1. cubic Si3As4 (#215), at 600 K: r²SCAN frequency ω at which the normalized cumulative κ_L reaches 50% 69 cm-1, frequency ω at which the normalized cumulative κ_L reaches 90% 143 cm-1
2. monoclinic Y2MgTe4 (#12), at 300 K: r2SCAN+rVV10 frequency ω at which the normalized cumulative κ_L reaches 50% 38 cm-1, frequency ω at which the normalized cumulative κ_L reaches 90% 94 cm-1
3. marcasite-type RuP2, at 300 K: r²SCAN frequency ω at which the normalized cumulative κ_L reaches 50% 120 cm-1, frequency ω at which the normalized cumulative κ_L reaches 90% 267 cm-1
4. triclinic Er2Cu(SO4)2(TeO3)2 (#2), at 600 K: r²SCAN frequency ω at which the normalized cumulative κ_L reaches 50% 47 cm-1, frequency ω at which the normalized cumulative κ_L reaches 90% 395 cm-1
5. orthorhombic Rb2TiP2 (#72), at 600 K: r2SCAN+rVV10 frequency ω at which the normalized cumulative κ_L reaches 50% 64 cm-1, frequency ω at which the normalized cumulative κ_L reaches 90% 355 cm-1
6. tetragonal Li2GaAlSe4 (#82), at 300 K: r²SCAN frequency ω at which the normalized cumulative κ_L reaches 50% 40 cm-1, frequency ω at which the normalized cumulative κ_L reaches 90% 95 cm-1
7. TiPd4Al5 (P4/mmm), at 300 K: r²SCAN frequency ω at which the normalized cumulative κ_L reaches 50% 79 cm-1, frequency ω at which the normalized cumulative κ_L reaches 90% 265 cm-1
8. tetragonal Zr3Ni4Sb2As2 (#121), at 300 K: r²SCAN frequency ω at which the normalized cumulative κ_L reaches 50% 62 cm-1, frequency ω at which the normalized cumulative κ_L reaches 90% 157 cm-1